DFT results

r2SCAN+rVV10 run on Fr2P2Si [Ibam, orthorhombic] finished: electron density of states mass = 1.1 m_e, effective density of conduction states at 300 K = 2.7e+19 per cm³, distance to the next conduction band = 0.11 eV, hole mass = 0.94 m_e, hole density of states mass = 1.1 m_e, effective density of valence states at 300 K = 2.8e+19 per cm³
DFT-r2SCAN run on Cr5MoRh6 [P2/m, monoclinic] finished: mean Bader charge (Mo) = 0.72 e, mean Bader charge (Cr) = 0.81 e, mean Bader charge (Rh) = -0.79 e
r2SCAN+rVV10 run on InNa3Pu3Se8 [R-3m, rhombohedral] finished: electrons per atom (filled shells, Se 4p) = 4.6, band centre from the Fermi level (filled shells, Se 4p) = -2.44 eV
DFT-r2SCAN run on ordered ZrZnGa0.5Al0.5 [P-6m2, hexagonal] finished: permittivity at 633 nm (ε1) = 4.1, permittivity at 633 nm (ε2) = 20